Simulation summary

Formula	Case	Method	Remark	Thermodynamically stable charge state for all Fermi levels in the gap of amorphous In2O3 [e]
H_i point defect near the interface of a-HfO2 on a-In2O3	0.9 Å into the amorphous In2O3 from interface 1, bonded to 1 O at charge +1, bonded to 2 In at charge -1	TASK	one site in one model; shallow levels aren't counted	1